Simulation summary

perovskite SrTiO$_{3}$ with 1 Ti replaced by Zn and 2 Sr by La in a supercell of 8 formula units (lowest arrangement found, stress-free, space group P1, pseudocubic axes a ≤ b ≤ c, single domain at 0 K and fixed strain) was studied in DFT (LDA) (remark: the same calculation in r2SCAN+rVV10 missed its lab check; the cell is polar, so this may be a frozen ferroelectric's response; omits the quantum motion that keeps real SrTiO3 non-polar), where its dielectric constant along b between fields of ±1 MV/cm equals 151, its ΔP$_{b}$ at 1 MV/cm (stiffer polarity) equals 9.80 μC/cm², its ESD at 1 MV/cm along b (stiffer bias polarity) equals 4.22 J/cm³, its field-induced polarization at 1 MV/cm along b in the softer sense equals 16.76 μC/cm² and its stored energy density ∫E dP from 0 to 1 MV/cm along b, on the softer side of the P–E curve equals 7.59 J/cm³.

The band of the symmetric C-H stretch of CH3 bonded to Si (3 modes per cell) at the reacting site after the step Si-H* + SiMe3(NMe2) → Si-SiMe3* + HNMe2 on Si(110), with one H on each top Si atom (1.3 nm² cell) was studied in rev-vdW-DF2 (remark: the product may have lower forms), where its average interatomic distance in the bonds that stretch equals 1.103 Å.

Within r²SCAN on r²SCAN+rVV10 geometries, a surface Zr atom (bonded to 6 O, and to N of the adsorbate; 1.7 Å below the adsorbate-free surface's top heavy atom) beside the adsorbed product of the step OH* + aniline → NHPh* + H2O on hydroxylated monoclinic ZrO2(-111), with 4.5 bridging OH per nm² (coverage 0.75 per nm²) (remark: the product may have lower forms) is found to have a Bader effective charge of zirconium in the ground state of 2.61 e and a q$_{Bader}$(Zr) with the core hole (hole charge included) of 2.62 e.

Within scalar-relativistic PBE0, an isolated pair of neutral Ne and S atoms (lowest electronic state found, relative to the separate atoms) (remark: not checked against measurements) is found to have an interaction energy ΔE$_{int}$ at 0.1 Å of 11830.2 eV, an interaction energy ΔE$_{int}$ at 0.125 Å of 8306.5 eV, an interaction energy ΔE$_{int}$ at 0.15 Å of 6132.5 eV, an interaction energy ΔE$_{int}$ at 0.2 Å of 3630.8 eV, an interaction energy ΔE$_{int}$ at 0.25 Å of 2288.4 eV and an interaction energy ΔE$_{int}$ at 0.3 Å of 1516.9 eV.

Within DFT-PBEsol, the asymmetric 50.1° grain boundary (2 -3 0)/(-2 8 -7) (Σ39) in L12 Al3Sc (remark: not checked against measurements) is found to have a grain-boundary energy γ$_{GB}$ of 1.16 J m-2.

Within r²SCAN ΔSCF on r²SCAN+rVV10 geometries, a surface Si atom (bonded to 3 N, and to N of the adsorbate; 0.1 Å below the adsorbate-free surface's top heavy atom) beside the adsorbed product of the step SiMe3(NMe2) → SiMe3* + NMe2* on clean (0001) surface of β-Si$_{3}$N$_{4}$ (coverage 0.67 per nm²) (remark: its lab check passed, but had no case like this; the surface is metastable, as it has a lower form; the product may have lower forms) is found to have a Si 2p3/2 core-level binding energy (CLBE, from the surface's pre-adsorption vacuum level, aligned to one measured peak) of 107.20 eV, a Si 2p3/2 binding energy shift relative to the substrate peak of 0.39 eV, an initial-state contribution to the Si 2p3/2 core-level shift relative to the substrate peak of 0.33 eV and a Si 2p3/2 core-level shift from the substrate line (final-state part only) of 0.06 eV.

SiH$_{2}$I_ad → SiHI_ad + H_ad on IrSi (011) (Si-terminated, axes b < a < c) was studied in r²SCAN+rVV10//rev-vdW-DF2 (remark: the same calculation in rev-vdW-DF2 missed its lab check), where its activation energy from the adsorbed reactant equals 0.26 eV.

Within r²SCAN+rVV10, H$_{2}$Se on bare alpha-Al$_{2}$O$_{3}$(0001) (coverage 0.73 per nm², intact) (remark: at best metastable, as a reacted form is lower in r2SCAN+rVV10) is found to have a Bader charge on the adsorbate (net, positive for electron loss) of 0.01 e and an adsorbate-induced shift of the vacuum level of -0.28 eV.

An O atom (bonded to 2 Ga and 1 Zn; 3.00 Å from the defect) at an O vacancy holding one H (charge +1; as H on metal; the missing O was bonded to 3 Ga; nearest metals Ga at 1.7 Å, Ga at 1.9 Å, Ga at 2.0 Å, Zn at 3.5 Å and Zn at 3.5 Å) in a-InGaZnO (In:Ga:Zn = 1:3:2) was studied in DFT-r2SCAN (remark: not checked against measurements; a learned potential made the glass; without the cell's charged background, about 0.2 eV higher per unit of positive charge; with the core hole its sign may differ), where its initial-state chemical shift of the O 1s binding energy from its mean in the defect-free film equals 0.42 eV and its O 1s binding energy shift without final-state effects, relative to the same atom in the absence of the defect equals 0.23 eV.

Within DFT-PBEsol, the Ir_5 cluster on α-cristobalite SiO$_{2}$(101) (4.9 NH$_{2}$/nm²) (unreacted with the surface) (remark: the same calculation in r2SCAN+rVV10 missed its lab check; may include a change of the surface itself; rests on an intact structure that is metastable against reacting with the surface; the surface is metastable, as it has a lower form) is found to have an energy of the heaped or upright form less the flat-lying form of -0.24 eV.

P21/c ZrO$_{2}$ co-doped with 6.25% Al and 6.25% Ga on the cation sublattice, charge-compensated by vacancies on 3.12% of O sites (stress-free, one quasi-random Zr28Al2Ga2O62 cell) was studied in r²SCAN+rVV10, where its effective coordination of O atoms equals 3.2 and its average length of bonds to O equals 2.101 Å.

Within DFT-PBEsol, chlorine at the (11$\bar{2}$2)[1$\bar{1}$00] symmetric tilt grain boundary in hcp ruthenium (one solute atom per 0.95 nm²) (remark: the same calculation in r2SCAN missed its lab check) is found to have a segregation energy at the most stable site, relative to a substitutional site in bulk Ru (negative = favorable segregation) of -0.88 eV.

B1 YS was studied in DFT-r2SCAN, where its unit cell dimension a equals 5.526 Å. When YS (Fm-3m) is measured, a = 5.466 Å (NaCl type).

Within rev-vdW-DF2, CH3NHCH2 adsorbed on Mo(110) is found to have a Bader charge on the adsorbate (net) of -0.42 e, a change in work function due to adsorption of one adsorbate per 1.12 nm² of -0.80 eV and a highest harmonic wavenumber of the adsorbate of 3334 cm-1.

the intrinsic stacking fault on (111) in a random diamond-cubic Si0.167Ge0.833 alloy (without segregation) was studied in DFT-r2SCAN (remark: this method missed its lab check), where its fault energy per unit area equals 72.0 mJ/m².

the reaction TiCpCl3* + H* → TiCl3* + CpH* on Si-terminated TiSi(210) (axes b < c < a) was studied in optB88-vdW//rev-vdW-DF2 (remark: this method puts whole depositions too far uphill), where its reaction energy E$_{rxn}$, non-interacting separate adsorbates equals 0.43 eV.